Computed values

Ti4Cu3 in I4/mmm, no. 139 by PET-OMAD-S (machine-learned potential) => ΔE_f -0.13 eV/atom
Zr7Ni6 in R-3m, no. 166 by PBEsol => ΔE_f -0.36 eV/atom
kesterite Cu2HgSnSe4 by r2SCAN => ΔE_f -0.33 eV/atom
NbTaCo3Ir in R3m, no. 160 by HSE06 (remark: doubtful) => ΔE_f -0.29 eV/atom
CrPt2Al4 in R-3m, no. 166 by PBEsol => ΔE_f -0.77 eV/atom
SrPtSn2 in Cmcm by MS-PBEl (remark: doubtful: it includes the strain energy of another functional's geometry) => ΔE_f -0.79 eV/atom
FeTe5 in Cmmm, no. 65 by LDA (remark: doubtful: it includes the strain energy of another functional's geometry) => ΔE_f 0.08 eV/atom
MnAlGe in I4mm, no. 107 by PBEsol => ΔE_f -0.25 eV/atom
BaLiSeF in P4/nmm, no. 129 by HSE06 (remark: doubtful: it includes the strain energy of another functional's geometry) => ΔE_f -2.64 eV/atom
Cd4IrAuIn2 in P-6m2 by PET-MAD-S 1.6 (machine-learned potential) => ΔE_f -0.14 eV/atom
ScZrCoSi2 in C2/m, no. 12 by N12 => ΔE_f -1.11 eV/atom
Ga7P3As3Sb in Imm2, no. 44 by PET-OMAD-S (machine-learned potential) => ΔE_f -0.30 eV/atom
MgPd5Hg2 in I4/mmm by r2SCAN => ΔE_f -0.36 eV/atom
TiRu6Al in Pmm2, no. 25 by LDA (remark: doubtful: it includes the strain energy of another functional's geometry) => ΔE_f -0.17 eV/atom
Co3CuInBi in P3m1, no. 156 by AM05 => ΔE_f 0.28 eV/atom
LaGe4C4 in P-6m2, no. 187 by r2SCAN => ΔE_f 0.67 eV/atom